Crystal & Space group & Method & Result \\
\hline
Te$_3$SeO$_8$ & P-1, #2 & r2SCAN with spin–orbit coupling & spin splitting ΔE$_{VB}$ 0.00 meV; valence-band spin-splitting constant 0.00 eV Å; CB spin splitting 0.00 meV; linear spin-splitting coefficient of the conduction band 0.00 eV Å \\
Na2CeBr6 & P-31c & r2SCAN with spin–orbit coupling & spin splitting ΔE$_{VB}$ 0.00 meV; valence-band spin-splitting constant 0.00 eV Å; CB spin splitting 0.00 meV; linear spin-splitting coefficient of the conduction band 0.00 eV Å \\
PdCs$_2$BrCl$_3$ & Amm2, #38 & r2SCAN with spin–orbit coupling & spin splitting ΔE$_{VB}$ 0.00 meV; CB spin splitting 0.00 meV \\
SrUO2(SeO3)2 & P-1 & r2SCAN with spin–orbit coupling & spin splitting ΔE$_{VB}$ 0.00 meV; valence-band spin-splitting constant 0.00 eV Å; CB spin splitting 0.00 meV; linear spin-splitting coefficient of the conduction band 0.00 eV Å \\
FrSnSb & P63mc & r2SCAN with spin–orbit coupling & spin splitting ΔE$_{VB}$ 210 meV; CB spin splitting 120 meV; linear spin-splitting coefficient of the conduction band 1.4 eV Å \\
LuRbFr$_2$F$_6$ & Fm-3m, #225 & r2SCAN with spin–orbit coupling & spin splitting ΔE$_{VB}$ 0.00 meV; valence-band spin-splitting constant 0.00 eV Å; CB spin splitting 0.00 meV; linear spin-splitting coefficient of the conduction band 0.00 eV Å \\
CdFr$_4$As$_2$ & R-3m, #166 & r2SCAN with spin–orbit coupling & spin splitting ΔE$_{VB}$ 0.00 meV; valence-band spin-splitting constant 0.00 eV Å; CB spin splitting 0.00 meV; linear spin-splitting coefficient of the conduction band 0.00 eV Å \\
arsenic trisulfide (As$_2$S$_3$) & C2/m, #12 & r2SCAN with spin–orbit coupling & spin splitting ΔE$_{VB}$ 0.00 meV; valence-band spin-splitting constant 0.00 eV Å; CB spin splitting 0.00 meV; linear spin-splitting coefficient of the conduction band 0.00 eV Å \\